Calculated properties

## ordered PdGa0.5Al0.5 in Fm-3m
r2SCAN, from the optical spectrum results
Drude plasma frequency: 8.16 eV

## Ti2O3F in C2/m
r2SCAN+rVV10, from the optical spectrum results
Drude plasma frequency: 2.13 eV

## ReLuSi in Pnma
r2SCAN, from the optical spectrum results
Drude plasma frequency: 2.30 eV

## Rh3Hf in Pm-3m
r2SCAN, from the optical spectrum results
Drude plasma frequency: 6.14 eV

## Au2Pd in I4/mmm, wavelength: 633, thickness: 10
r2SCAN, from the optical spectrum results
Drude plasma frequency: 6.99 eV

## pyrite-type rhodium dioxide
r2SCAN, from the optical spectrum results
Drude plasma frequency: 2.42 eV

## Pt2PdIr2Li5 in P-6m2, wavelength: 633, thickness: 10
r2SCAN+rVV10, from the optical spectrum results
Drude plasma frequency: 6.73 eV

## AlMgSi in Pnma
r2SCAN, from the optical spectrum results
Drude plasma frequency: 5.72 eV

## Al3GaNi3Si2 in I-4m2, wavelength: 633, thickness: 10
PBE, from the optical spectrum results
Drude plasma frequency: 6.73 eV

## Bi4K5 in C2/m
r2SCAN+rVV10, from the optical spectrum results
Drude plasma frequency: 1.20 eV

## Au4ThCs in P6/mmm, wavelength: 633, thickness: 10
r2SCAN, from the optical spectrum results
Drude plasma frequency: 4.35 eV

## Be2Hf in P6/mmm
r2SCAN, from the optical spectrum results
Drude plasma frequency: 5.55 eV

## AlCu3 in Pmmn
r2SCAN, from the optical spectrum results
Drude plasma frequency: 8.16 eV

## SnIn4 in P-3m1
r2SCAN+rVV10, from the optical spectrum results
Drude plasma frequency: 8.95 eV

## PdMgCa in P4/nmm, wavelength: 800, thickness: 10
PBEsol, from the optical spectrum results
Drude plasma frequency: 4.51 eV

## Mg11Cu8Sn5Sb6 in C2, wavelength: 555, thickness: 10
r2SCAN, from the optical spectrum results
Drude plasma frequency: 3.20 eV